First-principles data

| Formula | System | Functional | Remark | Result |
|---|---|---|---|---|
| amorphous SiO2 with 4.1 F atoms/nm² | Hf atom (bonded to 3 N and 5 C, and to O of the surface) of intact adsorbed HfCp(NMe2)3, 0.69 nm⁻² coverage | r2SCAN ΔSCF on r2SCAN+rVV10 geometries | its lab check passed, but had no case like this; one small patch, and a learned potential made the glass; the surface is metastable, as it has a lower form; its calibration, in a metal, may not carry over; less sure for a transition metal in a compound | E_B(Hf 4f7/2) (adsorbate-free surface E_vac = 0, calibrated to one experimental line) 21.64 eV |
| bare β-Si3N4(10-10) | Hf atom (bonded to 4 Cl, and to 2 N of the surface) of intact adsorbed HfCl4, coverage 0.76 per nm² | PBEsol ΔSCF on r2SCAN+rVV10 geometries | its lab check passed, but had no case like this; partly dissociated, with a bond stretched by over 18%; its calibration, in a metal, may not carry over; at best metastable, as a reacted form is lower; less sure, as electrons probably drifted into a level that the hole pulls down; less sure for a transition metal in a compound | E_B(Hf 4f7/2) (adsorbate-free surface E_vac = 0, calibrated to one experimental line) 23.63 eV |
| bare monoclinic HfO2(-111) | surface Hf atom (bonded to 5 O, and to O of the adsorbate; 1.1 Å below the adsorbate-free surface's top heavy atom) beside intact adsorbed EtCOOH, coverage 0.76 per nm² | r2SCAN ΔSCF on r2SCAN+rVV10 geometries | its lab check passed, but had no case like this; its calibration, in a metal, may not carry over; at best metastable, as a reacted form is lower; a bond of the surface opens; less sure for a transition metal in a compound | E_B(Hf 4f7/2) (adsorbate-free surface E_vac = 0, calibrated to one experimental line) 21.47 eV |
| (111) face of TiN with a full O adlayer, one-third H-capped, occupying the positions of the missing next N layer | Hf atom (in C12H35HfN4; bonded to 4 N, and to O of the surface) of reacted Hf(NEtMe)4 (turned into C12H35HfN4 (with H3 from the slab, on O)), 0.62 nm⁻² coverage | RPBE ΔSCF on r2SCAN+rVV10 geometries | its lab check passed, but had no case like this; an idealized termination; its calibration, in a metal, may not carry over; other products may be lower; less sure for a transition metal in a compound | E_B(Hf 4f7/2) (E_F = 0, calibrated to one experimental line) 16.92 eV |
| adsorbate-free Ta (110) facet | Hf atom (bonded to 3 N, H and C, and to Ta of the surface) of intact adsorbed HfCp(NMe2)3, 0.81 nm⁻² coverage | RPBE ΔSCF on r2SCAN+rVV10 geometries | its lab check passed, but had no case like this; partly dissociated, with a bond stretched by over 18%; its calibration, in a metal, may not carry over; less sure for a transition metal in a compound | E_B(Hf 4f7/2) (E_F = 0, calibrated to one experimental line) 15.08 eV |
| hydroxylated (111)-oriented slab of bixbyite In2O3 with 3.4 bridged OH groups per nm² | Hf atom (in C8H25HfN4; bonded to 4 N, and to 2 O of the surface) of reacted Hf(NMe2)4 (turned into C8H25HfN4 (with H from the slab, on In and O)), 0.56 nm⁻² coverage | r2SCAN ΔSCF on r2SCAN+rVV10 geometries | its lab check passed, but had no case like this; its calibration, in a metal, may not carry over; other products may be lower; less sure for a transition metal in a compound | E_B(Hf 4f7/2) (adsorbate-free surface E_vac = 0, calibrated to one experimental line) 20.03 eV |
| (-111)-oriented monoclinic ZrO2 after surface hydroxylation (4.5 × 10¹⁴ OH/cm² in bridging sites) | Hf atom (in C16H41HfN4; bonded to 4 N, and to O of the surface) of reacted Hf(NEt2)4 (turned into C16H41HfN4 (with H from the slab, on O)), 0.56 nm⁻² coverage | r2SCAN ΔSCF on r2SCAN+rVV10 geometries | its lab check passed, but had no case like this; its calibration, in a metal, may not carry over; other products may be lower; less sure for a transition metal in a compound | E_B(Hf 4f7/2) (adsorbate-free surface E_vac = 0, calibrated to one experimental line) 20.07 eV |